| crystal | space group | case | functional | result |
|---|---|---|---|---|
| SnRu<sub>3</sub>Ti<sub>2</sub> | No. 164 | - | DFT-HSE06 | conduction-band effective mass 0.72 m_0 |
| GaB<sub>2</sub>N<sub>2</sub>P | No. 119 | +2.4% biaxial strain in the (001) plane, other dimensions held | DFT-PBEsol | average nearest-neighbor distance 1.805 Å; min. Ga–1NN distance 1.943 Å; longest Ga bond length in the first coordination shell 1.943 Å |